{"formula": "AgCu₂In₄", "sg": "R3̄m", "xc": "hybrid DFT (HSE06)", "heat of formation [eV per atom]": 0.0}
{"formula": "BaScIrO₆", "sg": "P312", "xc": "BLYP", "remark": "doubtful: it includes the strain energy of another functional's geometry", "heat of formation [eV per atom]": -2.1}